DFT results

Calculations on C2H15MgNO11S [P-1] with r²SCAN+rVV10 yield an electron effective mass mn* (density of states) of 8.4 m₀, a CB effective density of states at 300 K of 6.1e+20 cm⁻³, an energy offset of the second conduction band from the first of 0.00 eV, a valence-band density-of-states effective mass of 18 m₀, a hole effective density of states (Nv) at 300 K of 1.9e+21 cm⁻³ and a valence-band separation Ev1 − Ev2 of 0.04 eV.
Calculations on U(PO4)F [Pnma] with r²SCAN+U yield an electron effective mass mn* (density of states) of 24 m₀, a CB effective density of states at 300 K of 2.9e+21 cm⁻³, an energy offset of the next same-spin conduction band of 0.00 eV, a hole eff. mass of 27 m₀, a valence-band density-of-states effective mass of 16 m₀ and a hole effective density of states (Nv) at 300 K of 1.6e+21 cm⁻³.
With r²SCAN+rVV10, we obtain for Pb₅Te₄S [R3̄m, no. 166] an electron effective mass mn* (density of states) of 0.42 m₀, a CB effective density of states at 300 K of 6.9e+18 cm⁻³, an energy offset of the second conduction band from the first of 0.50 eV, a hole eff. mass of 0.17 m₀, a valence-band density-of-states effective mass of 0.19 m₀ and a hole effective density of states (Nv) at 300 K of 2.1e+18 cm⁻³.
Calculations on NbVO4 [I41/a] with r²SCAN+U yield an electron effective mass mn* (density of states) of 4.1 m₀, a CB effective density of states at 300 K of 2.1e+20 cm⁻³, an energy offset of the next same-spin conduction band of 0.00 eV, an energy offset to the CBM of the other spin channel of 0.31 eV, a hole eff. mass of 2.3 m₀ and a valence-band density-of-states effective mass of 3.4 m₀.
Calculations on CoTa2O6 [P42/mnm] with r²SCAN+U yield an electron effective mass mn* (density of states) of 4.8 m₀, a CB effective density of states at 300 K of 2.6e+20 cm⁻³, an energy offset of the next same-spin conduction band of 0.00 eV, a hole eff. mass of 5.7 m₀, a valence-band density-of-states effective mass of 6.8 m₀ and a hole effective density of states (Nv) at 300 K of 4.5e+20 cm⁻³.
With r²SCAN+U, we obtain for the cerium osmium bromide Ce₆OsBr₁₀ [P1̄, no. 2] an electron effective mass mn* (density of states) of 12 m₀, a CB effective density of states at 300 K of 1e+21 cm⁻³, an energy offset of the next same-spin conduction band of 0.00 eV, a hole eff. mass of 17 m₀, a valence-band density-of-states effective mass of 7.0 m₀ and a hole effective density of states (Nv) at 300 K of 4.7e+20 cm⁻³.
Calculations on the palladium zirconium fluoride PdZrF₆ [Fm3̄m, no. 225] with r2SCAN meta-GGA yield an electron effective mass mn* (density of states) of 30 m₀, a CB effective density of states at 300 K of 4.2e+21 cm⁻³, an energy offset of the next same-spin conduction band of 0.00 eV, a hole eff. mass of 15 m₀, a valence-band density-of-states effective mass of 18 m₀ and a hole effective density of states (Nv) at 300 K of 2e+21 cm⁻³.
With r2SCAN meta-GGA, we obtain for the lithium protactinium palladium arsenide LiPaPd₂As₂ [P3̄m1, no. 164] an electron effective mass mn* (density of states) of 4.2 m₀, a CB effective density of states at 300 K of 2.1e+20 cm⁻³, an energy offset of the second conduction band from the first of 0.16 eV, a hole eff. mass of 1.6 m₀, a valence-band density-of-states effective mass of 3.7 m₀ and a hole effective density of states (Nv) at 300 K of 1.8e+20 cm⁻³.